Calculated properties

[strained cells' levels (r2SCAN, without spin-orbit coupling)] Ba3W2O9 (R-3c, no. 167): deformation potential constant E1 for electrons = 1.3 eV
[strained cells' levels (r2SCAN, without spin-orbit coupling)] Y3InSe6 (R3, no. 146): deformation potential constant E1 for electrons = 0.8 eV
[strained cells' levels (r2SCAN, without spin-orbit coupling)] CdZn3Te4 (P-43m, no. 215): deformation potential constant E1 for electrons = 6.5 eV
[strained cells' levels (r2SCAN, without spin-orbit coupling)] cubic Mg2Ge: deformation potential constant E1 for electrons = 2.7 eV